At the SevenNet-0 (machine-learned potential) level, WFe2Al (#225) (remark: not the ground state) shows a V/N of 12.6 Å³ per atom.